Simulation summary

We ran r2SCAN meta-GGA on gallium antimonide(100) in No. 119 (13.9 Å film) and found that its electronic density of states near the Fermi level (within about 0.2 eV) is 0.413 states/eV per atom.

When AlHf(11-20) in No. 187 (10.7 Å film) is calculated with DFT (PBEsol), the electronic density of states near the Fermi level (within about 0.2 eV) is 0.595 states/eV per atom.

We ran PBE+D3(BJ) on a 2D form of Sc4COCl4 in No. 10 (2 layers) and found that its electronic density of states near the Fermi level (within about 0.2 eV) is 0.308 states/eV per atom.

When ordered Zr0.5Ti0.5Te2 in No. 10 is calculated with LDA (VWN) (remark: doubtful: the k-mesh, or the interpolation on it, may be too coarse), the electronic density of states near the Fermi level (within about 0.2 eV) is 0.393 states/eV per atom.

When VGe2As in No. 160 is calculated with DFT-LDA, the electronic density of states near the Fermi level (within about 0.2 eV) is 0.653 states/eV per atom and the mean magnitude of the group velocity on the Fermi surface is 2.735 10⁵ m/s.

We ran DFT (PBE) on NbPSe in No. 71 and found that its electronic density of states near the Fermi level (within about 0.2 eV) is 0.465 states/eV per atom.

When Ta3CN2(010) in No. 38 (18.3 Å film) is calculated with rev-vdW-DF2, the electronic density of states near the Fermi level (within about 0.2 eV) is 0.338 states/eV per atom.

When cobalt iodide in No. 164 is calculated with rev-vdW-DF2, the electronic density of states near the Fermi level (within about 0.2 eV) is 0.837 states/eV per atom, the mean magnitude of the group velocity on the Fermi surface is 2.423 10⁵ m/s, the spin polarization near the Fermi level is 97.19 % and the largest local magnetic moment (spin contribution) is 0.909 μB.

We ran DFT (PBEsol) on molybdenum tetraphosphide(001) in No. 15 (5.4 Å film) and found that its electronic density of states near the Fermi level (within about 0.2 eV) is 0.432 states/eV per atom.

We ran PW91 on ordered W0.5Mo0.5Ge0.5Si1.5(110) in No. 99 (9.1 Å film) and found that its electronic density of states near the Fermi level (within about 0.2 eV) is 0.500 states/eV per atom.

We ran r2SCAN meta-GGA on PtW(001) in No. 51 (15.0 Å film) and found that its electronic density of states near the Fermi level (within about 0.2 eV) is 0.715 states/eV per atom.

When the (010) surface of W3Mo in Cmmm (6.7 Å film) is calculated with r2SCAN+SOC (remark: doubtful), the electronic density of states near the Fermi level (within about 0.2 eV) is 0.769 states/eV per atom.

When AlCuCo(110) in No. 216 (5.8 Å film) is calculated with DFT (PBEsol) (remark: doubtful), the electronic density of states near the Fermi level (within about 0.2 eV) is 0.913 states/eV per atom, the spin polarization near the Fermi level is -51.14 % and the largest local magnetic moment (spin contribution) is 1.306 μB.

When the (111) surface of Au in Fm-3m (9.4 Å film) is calculated with DFT (PBE), the electronic density of states near the Fermi level (within about 0.2 eV) is 0.311 states/eV per atom.

When the (11-20) surface of ZnAl3C3 in R3m (6.8 Å film) is calculated with r2SCAN meta-GGA, the electronic density of states near the Fermi level (within about 0.2 eV) is 0.411 states/eV per atom.

When the (001) surface of Cu in Fm-3m (8.9 Å film) is calculated with PW91, the electronic density of states near the Fermi level (within about 0.2 eV) is 0.267 states/eV per atom.